Simulation summary

Crystal, Case, Functional, Remark, Shortest bond from adsorbate Cl to surface Nb [Å], Shortest bond from adsorbate Hf to surface Nb [Å], Largest change in hafnium-chlorine bond length on adsorption [Å]
HfCl4 adsorption complex on clean Nb(110), "molecular adsorbate, areal density 0.81 nm⁻²", r²SCAN+rVV10, "partly dissociated, with a bond stretched by over 18%; at best metastable, as a reacted form is lower in r2SCAN+rVV10", 2.61, 2.77, 0.418